Computed values

Crystal & Case & Theory & Remark & EA [eV] \\
\hline
InGaS2 & two-dimensional structure, biaxial strain ε∥ = +1% & optB86b-vdW & doubtful & 4.9 \\
tungsten diselenide (WSe2) & two-dimensional structure, biaxial strain ε∥ = +2% & DFT-PBE & - & 3.9 \\